## amorphous In-Ga oxide (In:Ga = 1:5), In atom (with a share of the trapped electrons; neighbours O at 2.12, 2.17, 2.17 and 2.21 Å; nearest metal In at 2.84 Å; 3.59 Å from the defect) at interstitial H (charge -1; as a hydroxyl; nearest metals Ga at 2.6 Å, Ga at 2.6 Å, In at 2.8 Å, Ga at 3.1 Å and Ga at 3.1 Å)
LAK ΔSCF on r2SCAN geometries results
remark: not checked against measurements; a learned potential made the glass; metals trap two of the electrons, and in HSE06 such forms are almost never as stable as charge +1; without the cell's charged background, about 0.2 eV higher per unit of positive charge
In 3d core-level binding energy shift relative to the In average in the defect-free film: -0.67 eV

## beta-SiC, H_i defect
HSE06 results
closest hydrogen–carbon distance, charge state +1: 1.11 Å
closest hydrogen–silicon distance, charge state -1: 1.82 Å

## La,Ta-codoped polar orthorhombic HfO2 (Pca2₁) with 3.12% La and 3.12% Ta on the cation sites, stress-free, one quasi-random Hf30LaTaO64 cell, single domain, axis 1 the long one and 3 along the polarization as counted from fluorite
r2SCAN results
remark: not checked against measurements
elastic constant C11: 359 GPa
elastic constant C22: 406 GPa
elastic constant C33: 394 GPa
elastic constant C23: 133 GPa
elastic constant C13: 104 GPa
elastic constant C12: 140 GPa

## the aqueous equilibrium [MoO2(H2O)4]²⁺ ⇌ [MoO2(OH)(H2O)3]⁺ + H⁺
ωB97M-V/SMD//B3LYP-D4 with no outer waters and a literature proton hydration energy results
remark: this method missed its lab check; the method's mean absolute error on like measurements is 4.1 log units
negative base-10 logarithm of the acid dissociation constant at 25 °C: -13.6
standard reaction free energy ΔG° at 25 °C: -77.9 kJ/mol

## gas-phase reaction [BMe2(SH)]2 → 2 BMe2(SH)
ωB97M(2)//PBE0-D3(BJ) results
remark: not checked against measurements
ΔH_diss at 298 K: 18.0 kJ/mol

## bare Ru(0001) slab, surface Ru atom (bonded to 9 Ru, and to Si of the adsorbate; level with the adsorbate-free surface's top heavy atom) beside reacted SiH3 (split into SiH (on Ru) and 2 × H (on Ru)), coverage 0.99 per nm²
r2SCAN ΔSCF on r2SCAN+rVV10 geometries results
remark: its lab check passed, but had no case like this; other products may be lower
ruthenium 3d5/2 electron binding energy below the Fermi level after calibration against a single experimental peak: 279.59 eV
Ru 3d5/2 chemical shift referenced to the substrate's own Ru 3d5/2 line: -0.41 eV
Ru 3d5/2 XPS shift due to initial-state effects, measured from the substrate's own peak: -0.40 eV
relaxation contribution to the Ru 3d5/2 chemical shift with respect to the substrate peak: -0.01 eV

## breaking of the B–O bond in the [B(OH)3-OSiH3]⁻ cluster model of borosilicate glass by aqueous HF2⁻, 3 further explicit waters, etchant at 1 mol/L, dissociative path
ωB97M-V/SMD//B3LYP-D4 results
remark: this method missed its lab check; continuum solvation is poor at so high a charge
Gibbs free energy of the reactant complex relative to the separated reactants at 25 °C: 18.3 kJ/mol
Gibbs energy of the first transition state relative to the separated reactants (B-O breaks and H transfer, 25 °C): 41.9 kJ/mol
G(intermediate) − G(separated reactants) at 25 °C (bond cleaved, no new bond in its place): 0.0 kJ/mol
ΔG‡(TS2) with respect to the separated reactants for B–F bond formation at 25 °C: 31.7 kJ/mol
G(product complex) − G(separated reactants) at 25 °C: 2.8 kJ/mol

## monoclinic HfO2(001) with a bridging hydroxyl coverage of 7.6 OH/nm², reaction O-H* + Sn(NMe2)4 → O-Sn(NMe2)3* + HNMe2 (first ligand exchange), 1.06 nm² cell
r2SCAN+rVV10 results
zero-point energy correction to the adsorption energy before reaction: 0.00 eV
ZPE contribution to the overall reaction energy, with reactants and products both at infinite separation: -0.01 eV

## α-cristobalite SiO2(101) with 4.9 single silanols per nm², reaction Hf-O-H* + SiMe3(NMe2) → Hf-O-SiMe3* + HNMe2 (next cycle's ligand exchange; following O-H* + HfCl4 → O-HfCl3* + HCl and then O-HfCl3* + H2O → O-HfCl2(OH)* + HCl and then O-HfCl2(OH)* + H2O → O-HfCl(OH)2* + HCl and then O-HfCl(OH)2* + H2O → O-Hf(OH)3* + HCl; the grafted Hf is bonded to one O and one OH of the surface), 1.63 nm² cell
r2SCAN+rVV10 results
remark: this method missed its lab check on barriers; the barrier may be largely the molecule's release from another site
activation barrier from the adsorbed state: 0.70 eV
ETS relative to separated reactants: -0.30 eV
reverse barrier from the adsorbed products: 1.07 eV
Ea,overall incl. desorption (largest energy increase from any state to a later one): 0.70 eV

## gaseous ZnEt(NHtBu)⁺, doublet, cation of: (tert-butylamido)(ethyl)zinc
ωB97X-D3(BJ) results
Zn Hirshfeld charge: 0.61 e
Hirshfeld charge of the ethyl ligand: -0.07 e
Hirshfeld charge on the tert-butylamido ligand: 0.47 e
Hirshfeld spin density on Zn: 0.05
Hirshfeld spin population on the ethyl ligand: -0.01
Hirshfeld spin population on the tert-butylamido ligand: 0.96

## gas-phase reaction TaBr5 → TaBr4 + Br
r2SCAN-D4//PBE0-D3(BJ) results
remark: not checked against measurements
ΔH_rxn at 298 K: 284.0 kJ/mol

## interstitial hydrogen in amorphous InGaZnO4, 168-atom sample no. 4
r2SCAN + transition-state theory results
remark: a learned potential made the glass; the activation energy is too high, to judge by measurements
activation energy of the defect diffusion coefficient, charge +1, 100–400 °C: 1.37 eV
log10 of the diffusion pre-exponential factor D0 in cm²/s, charge state +1, 100 to 400 °C: -0.2

## amorphous GaF3, reaction Ga(acac)* + 2 F* → Ga vacancy + GaF2(acac)(g) at a top Ga atom (originally bonded to 5 F), 1.39 nm² cell
r2SCAN+rVV10 results
remark: not checked against measurements; one site of one small amorphous model
etch product desorption energy: 2.99 eV

## three-coordinated Ge defect (2 × Ge, 1 × O neighbors) near the interface of Ge(001) with Al2O3, 0.3 Å into the Ge from interface 2, the lower (001) face of Ge against Al2O3, total charge +1, reaction: Ge-H → bare Ge + H in a nearby bond
r2SCAN + harmonic transition-state theory results
remark: one path at one site in one model; a route with other bond changes is lower; a carrier stays in the bands, so the reacting atoms have another charge; only H's modes are counted; no tunnelling; not checked against measurements
kf,H/kf,D at 125 °C: 2.1
kf,H/kf,D at 400 °C: 1.7
deuterium kinetic isotope effect (kH/kD) for the backward reaction at 125 °C: 1.7
deuterium kinetic isotope effect (kH/kD) for the backward reaction at 400 °C: 1.5

## gas-phase dissociation Nb(NtBu)H2 → NbH2 + NtBu
PBE0-D3(BJ)//ωB97X-D3(BJ) results
remark: not checked against measurements
BDE(0 K): 5.49 eV

## V_O defect in the vicinity of the interface between HfO2/SiO2 and Si0.75Ge0.25(001) coherently strained to Si, 0.3 Å into the Si0.75Ge0.25 from interface 1, the upper (001) face of Si0.75Ge0.25 against SiO2, total charge 0, reaction: among the atoms of Si-Si + HCl, a step that breaks Si-Si and O-H and forms Si-H and Si-H
r2SCAN + transition-state theory with a kT/h prefactor results
remark: one path at one site in one model; a more direct path may be much lower; not checked against measurements
common logarithm of the forward rate coefficient in s⁻¹, with zero-point correction, at 125 °C: -8.1
common logarithm of the forward rate coefficient in s⁻¹, with zero-point correction, at 400 °C: 0.7

## NiSi (#62), interstitial chlorine (Cl_i) diffusion, at rest Cl takes a site of Si and pushes that atom out
RPBE on rescaled r2SCAN geometries results
remark: not checked against measurements; the small cell strains the interstitial, raising its energy; the small cell strains the saddle, raising its energy; an unconverged hop may be higher; a lower path may have been missed; reaching this path from the most stable site may cost more
migration energy Em along [100] excluding zero-point energy: 1.45 eV
migration energy Em along [100] including r2SCAN ZPE: 1.47 eV

## (111)A-oriented GaAs with a clean 2×2 surface, neutral Si atom on Ga's site, 1.66 nm² cell
r2SCAN+rVV10 results
remark: this method missed its lab check
segregation energy from the fifth atomic layer to the top atomic layer (negative if favourable): -0.40 eV
segregation energy E_seg in the third atomic layer relative to the fifth (negative if favourable): -0.21 eV

## surface reaction acac(ads) → CH3CCHC(CH3)O(ads) + O(ads) on Mo(110), acac: acetylacetonate
harmonic transition-state theory on rev-vdW-DF2 results
remark: this method missed its lab check on barriers
lg(k_fwd/s⁻¹) at 200 °C: 10.2
lg(k_fwd/s⁻¹) at 300 °C: 10.7
lg(k_fwd/s⁻¹) at 400 °C: 11.1
300 °C reverse rate constant per site at unit coverages, log10(k/s⁻¹): -5.1

## tetragonal (P42/nmc) Hf0.75Zr0.25O2 with uncompensated vacancies on 6.25% of the O sites, stress-free, one quasi-random Hf24Zr8O60 cell
r2SCAN results
remark: not checked against measurements; the tetragonal cell is distorted, and is tetragonal only on average; the cell is held, and may deform if free
average high-frequency dielectric constant ε∞: 5.75

## aqueous-phase hydrolytic Si–Br bond scission facilitated by HF in the SiH2(SiH3)–Br cluster representing a halogen-etched Si surface, 3 further explicit waters, etchant at 1 mol/L, associative path
LC-ωPBE-D3(BJ)/SMD//B3LYP-D4 results
remark: this method missed its lab check; rough, as its top isn't a saddle
ΔG‡(25 °C, largest rise from reactants or any earlier minimum, incl. off-path): 38.4 kJ/mol
common logarithm of the transition-state theory (TST) rate per bond per second in 1 molar etchant at 25 °C: 6.1

## Ti in place of one Ir atom 4.6 Å below the stepped Ir(211) surface
BEEF-vdW on rescaled rev-vdW-DF2 geometries results
remark: the same calculation in rev-vdW-DF2 missed its lab check on pure metals
E_f(Ti_Ir) with respect to solid Ti and Ir: -2.43 eV

## wurtzite ZnO (#186), As_Zn defect, charge +2, spin 1/2, about C3v symmetry, nucleus: As with 4 O at 1.79 to 1.86 Å, part of the defect and with the most spin
DD-PBE0 on HSE06 geometries results
remark: this charge is never the stable one
arsenic-75 quadrupolar coupling constant CQ: -19.8 MHz
integrated spin magnetization in the atom's Voronoi volume: 0.215 electrons

## gaseous SiMeF⁻, doublet, anion of: fluoro(methyl)silicon
ωB97X-D3(BJ) results
ZPE correction: 1.012 eV
lowest normal-mode frequency (harmonic): 161 1/cm
highest harmonic vibrational frequency: 3080 1/cm

## unsupported 8-cation-layer ZrO2 (112) slab cleaved from the tetragonal P42/nmc phase, indexed on a 3.6 × 3.6 × 5.2 Å cell, with 3 HCl taken up on each face per 37 Å² cell
one-shot HSE06 on r2SCAN+rVV10 orbitals and geometries results
remark: not checked against measurements
parent-crystal ΔE vs. bulk monoclinic (P21/c): 96.6 meV per cation

## ScAl7N8 (#8), Si_Sc defect, an ordered alloy
r2SCAN results
Q_Bader(Si), q = +1: 3.15 e

## Ge(NMe2)4 adsorbed on bare Cu(111), coverage 1.14 per nm², intact
rev-vdW-DF2 results
shortest interfacial N-Cu bond, adsorbate N to substrate Cu: 2.37 Å

## single W atom adsorbed on a pseudomorphic Pt single layer on W(110)
r2SCAN+rVV10 results
remark: the added element's arrangement is assumed
shortest adatom–Pt bond length at the saddle point of the hop with the lowest activation energy: 2.35 Å
adatom height at the transition state of the easiest hop, relative to the clean surface's outermost atom: 1.71 Å
Bader charge in the transition state (TS) of the easiest hop: 0.78 e
absolute Hirshfeld spin moment of the adatom at the saddle point of the easiest hop: 0.28 Bohr magnetons

## capture of a free electron by vapor-phase MnI(CO)3 with dissociation to MnI(CO)2⁻ + CO
PBE0-D3(BJ)//ωB97X-D3(BJ) results
remark: not checked against measurements; the double hybrid and the other functionals disagree; a ground state's spin is unsure
thermodynamic threshold energy at 0 K: -1.15 eV

## BN (F-43m), vacancy of B, charge -3, atom: N with 3 B at 1.46 Å, 1.7 Å from the defect
r2SCAN results
ground-state partial charge on nitrogen from Bader analysis: -2.20 e
N Bader charge variation ΔQ with respect to the perfect lattice: -0.01 e

## isolated neutral Cd–Sn atom pair, lowest electronic state found, relative to the separate atoms
scalar-relativistic LDA results
remark: not checked against measurements
E_int at R = 2.4 Å: -0.766 eV
E_int at R = 2.6 Å: -1.049 eV

## gaseous SiH3(nPr), name: propylsilane
binary-encounter-Bethe (BEB) theory on Hartree-Fock orbitals with an ωB97M-V threshold results
remark: not checked against measurements
total electron impact ionisation cross-section at 100 eV: 11.9 Å²
total electron impact ionisation cross-section at 200 eV: 9.18 Å²
total electron impact ionisation cross-section at 500 eV: 5.27 Å²
total electron impact ionisation cross-section at 1000 eV: 3.16 Å²